Within DFT (r2SCAN), a freestanding (100) thin film (t = 1.94 nm) of rhodium aluminide (Pm-3m) (13-layer slab, Al-terminated on both sides) (remark: magnetic here, unlike the bulk, perhaps spuriously) is found to have a relaxed interlayer spacing d_1,2 (layers numbered from the top) of 1.421 Å, a relaxed interlayer spacing d_2,3 (layers numbered from the top) of 1.543 Å and a relaxed interlayer spacing d_3,4 (layers numbered from the top) of 1.497 Å.
Within DFT (r2SCAN), a freestanding (110) thin film (t = 0.76 nm) of copper (Fm-3m) (6 ML thick) is found to have a relaxed interlayer spacing d_1,2 (layers numbered from the top) of 1.137 Å, a relaxed interlayer spacing d_2,3 (layers numbered from the top) of 1.326 Å and a relaxed interlayer spacing d_3,4 (layers numbered from the top) of 1.236 Å.
Within DFT (r2SCAN), a freestanding (110) thin film (t = 2.29 nm) of rhodium (Fm-3m) (17 ML thick) (remark: magnetic here, unlike the bulk, perhaps spuriously) is found to have a relaxed interlayer spacing d_1,2 (layers numbered from the top) of 1.197 Å, a relaxed interlayer spacing d_2,3 (layers numbered from the top) of 1.394 Å and a relaxed interlayer spacing d_3,4 (layers numbered from the top) of 1.351 Å.
A freestanding (110) thin film (t = 1.09 nm) of iridium (Fm-3m) (8-atomic-layer slab, ordered N adsorption on the top side at a coverage of 9.5 × 10¹⁴ atoms/cm²) was studied in DFT (r2SCAN) (remark: the adsorbed layer is unstable against desorbing as molecules), where its relaxed interlayer spacing d_1,2 (layers numbered from the top) equals 1.562 Å, its relaxed interlayer spacing d_2,3 (layers numbered from the top) equals 1.427 Å and its relaxed interlayer spacing d_3,4 (layers numbered from the top) equals 1.332 Å.
A freestanding (100) thin film (t = 0.44 nm) of Ru2Si (Pnma) (10-atomic-layer slab, Ru-terminated on both sides, unrelaxed spacing of 0.18 Å to the subsurface Si layer) was studied in DFT (r2SCAN) (remark: magnetic here, unlike the bulk, perhaps spuriously), where its relaxed interlayer spacing d_1,2 (layers numbered from the top) equals 0.291 Å, its relaxed interlayer spacing d_2,3 (layers numbered from the top) equals 0.516 Å and its relaxed d_3,4 (top layer = 1, negative for inverted layer order) equals -0.072 Å.
Within DFT (r2SCAN), a freestanding (10-10) thin film (t = 1.77 nm) of tungsten carbide (P-6m2) (14 atomic planes, top and bottom surfaces differ, upper one terminated by C) (remark: magnetic here, unlike the bulk, perhaps spuriously) is found to have a relaxed interlayer spacing d_1,2 (layers numbered from the top) of 0.621 Å, a relaxed interlayer spacing d_2,3 (layers numbered from the top) of 1.708 Å and a relaxed interlayer spacing d_3,4 (layers numbered from the top) of 0.833 Å.
Within DFT (r2SCAN), a freestanding (100) thin film (t = 1.24 nm) of cobalt disilicide (Fm-3m) (9 atomic planes, Si termination on each side, ordered F adsorption on the top surface at 7.1 atoms nm⁻²) is found to have a relaxed interlayer spacing d_1,2 (layers numbered from the top) of 1.230 Å, a relaxed interlayer spacing d_2,3 (layers numbered from the top) of 1.385 Å and a relaxed interlayer spacing d_3,4 (layers numbered from the top) of 1.317 Å.
A free-standing 1.46 nm thick (100) film of PtAl (P213) (12 atomic layers, both faces Al/Pt-terminated and cut 0.92 Å above the next Al/Pt layer) was studied in DFT (r2SCAN), where its relaxed interlayer spacing d_1,2 (layers numbered from the top) equals 0.728 Å, its relaxed interlayer spacing d_2,3 (layers numbered from the top) equals 1.620 Å and its relaxed interlayer spacing d_3,4 (layers numbered from the top) equals 0.856 Å.
A free-standing 1.17 nm thick (10-10) film of Ru (P63/mmc) (10 atomic layers, both faces Ru-terminated and cut 0.78 Å above the next layer) was studied in DFT (r2SCAN) (remark: magnetic here, unlike the bulk, perhaps spuriously), where its relaxed interlayer spacing d_1,2 (layers numbered from the top) equals 0.688 Å, its relaxed interlayer spacing d_2,3 (layers numbered from the top) equals 1.543 Å and its relaxed interlayer spacing d_3,4 (layers numbered from the top) equals 0.773 Å.
A freestanding (110) thin film (t = 0.64 nm) of AlIr (Pm-3m) (3-atomic-layer slab, ordered O adsorption on the top side at a coverage of 7.9 × 10¹⁴ atoms/cm²) was studied in DFT (r2SCAN), where its relaxed interlayer spacing d_1,2 (layers numbered from the top) equals 2.181 Å and its relaxed interlayer spacing d_2,3 (layers numbered from the top) equals 2.092 Å.
A freestanding (111) thin film (t = 0.95 nm) of gold (Fm-3m) (4 ML thick) was studied in DFT (r2SCAN), where its relaxed interlayer spacing d_1,2 (layers numbered from the top) equals 2.391 Å, its relaxed interlayer spacing d_2,3 (layers numbered from the top) equals 2.345 Å and its relaxed interlayer spacing d_3,4 (layers numbered from the top) equals 2.391 Å.
Within DFT (r2SCAN), a freestanding (111) thin film (t = 3.01 nm) of ruthenium aluminide (Pm-3m) (35-layer slab, Al-terminated on both sides) is found to have a relaxed interlayer spacing d_1,2 (layers numbered from the top) of 0.653 Å, a relaxed interlayer spacing d_2,3 (layers numbered from the top) of 0.928 Å and a relaxed interlayer spacing d_3,4 (layers numbered from the top) of 0.865 Å.
Within DFT (r2SCAN), a free-standing 1.12 nm thick (110) film of Mo (Im-3m) (5 atomic layers, with 7.1 F atoms/nm² adsorbed in an ordered layer on the top face) is found to have a relaxed interlayer spacing d_1,2 (layers numbered from the top) of 2.175 Å, a relaxed interlayer spacing d_2,3 (layers numbered from the top) of 2.245 Å and a relaxed interlayer spacing d_3,4 (layers numbered from the top) of 2.246 Å.
Within DFT (r2SCAN), a free-standing 0.48 nm thick (0001) film of MoP (P-6m2) (3 atomic layers, both faces P-terminated) is found to have a relaxed interlayer spacing d_1,2 (layers numbered from the top) of 1.590 Å and a relaxed interlayer spacing d_2,3 (layers numbered from the top) of 1.590 Å.
A free-standing 1.09 nm thick (112) film of TaP (I41md) (10 atomic layers, unlike faces with the top one Ta-terminated) was studied in DFT (r2SCAN) (remark: magnetic here, unlike the bulk, perhaps spuriously), where its relaxed d_1,2 (top layer = 1, negative for inverted layer order) equals -0.055 Å, its relaxed interlayer spacing d_2,3 (layers numbered from the top) equals 1.971 Å and its relaxed interlayer spacing d_3,4 (layers numbered from the top) equals 0.466 Å.
A freestanding (001) thin film (t = 1.18 nm) of niobium arsenide (I4_1md) (8 atomic planes, top and bottom surfaces differ, upper one terminated by Nb) was studied in DFT (r2SCAN) (remark: magnetic here, unlike the bulk, perhaps spuriously), where its relaxed interlayer spacing d_1,2 (layers numbered from the top) equals 0.762 Å, its relaxed interlayer spacing d_2,3 (layers numbered from the top) equals 2.009 Å and its relaxed interlayer spacing d_3,4 (layers numbered from the top) equals 0.988 Å.
A freestanding (001) thin film (t = 0.39 nm) of tungsten disilicide (I4/mmm) (3-atomic-layer slab, Si-terminated on both sides, unrelaxed spacing of 1.29 Å to the subsurface W layer) was studied in DFT (r2SCAN), where its relaxed interlayer spacing d_1,2 (layers numbered from the top) equals 1.233 Å and its relaxed interlayer spacing d_2,3 (layers numbered from the top) equals 1.233 Å.
A free-standing 0.8 nm thick (110) film of CoAl (Pm-3m) (4 atomic layers, with 8.9 H atoms/nm² adsorbed in an ordered layer on the top face) was studied in DFT-PBEsol, where its relaxed interlayer spacing d_1,2 (layers numbered from the top) equals 2.018 Å, its relaxed interlayer spacing d_2,3 (layers numbered from the top) equals 1.988 Å and its relaxed interlayer spacing d_3,4 (layers numbered from the top) equals 2.009 Å.
Within DFT (r2SCAN), a freestanding (0001) thin film (t = 0.72 nm) of tantalum nitride (P-6m2) (5 atomic planes, Ta termination on each side, ordered N adsorption on the top surface at 6.7 atoms nm⁻²) is found to have a relaxed interlayer spacing d_1,2 (layers numbered from the top) of 1.528 Å, a relaxed interlayer spacing d_2,3 (layers numbered from the top) of 1.413 Å and a relaxed interlayer spacing d_3,4 (layers numbered from the top) of 1.420 Å.
Within DFT (r2SCAN), a free-standing 0.68 nm thick (110) film of MoSi2 (I4/mmm) (3 atomic layers) is found to have a relaxed interlayer spacing d_1,2 (layers numbered from the top) of 2.223 Å and a relaxed interlayer spacing d_2,3 (layers numbered from the top) of 2.223 Å.